First-principles data

Within r²SCAN, ScNiSi2 in Cmcm is found to have a magnetization M of 0.00 μB per atom.
Mg3B16 in Pm was studied in r²SCAN, where its magnetization M equals 0.00 μB per atom.
Within r²SCAN+rVV10, Li2BaGe2 in I4/mmm is found to have a magnetization M of 0.00 μB per atom.
NbO2(ClO2) in C2 was studied in r²SCAN+rVV10, where its magnetization M equals 0.00 μB per atom.
Within r²SCAN+rVV10, SrPdAsP in Amm2 is found to have a magnetization M of 0.00 μB per atom.
Within r²SCAN+rVV10, NaTl3Th2Te6 in C2/m is found to have a magnetization M of 0.00 μB per atom.
Within r²SCAN+D4, AuOBr in C2/c is found to have a magnetization M of 0.00 μB per atom.
OsIrB2 in P-6m2 was studied in r²SCAN, where its magnetization M equals 0.00 μB per atom.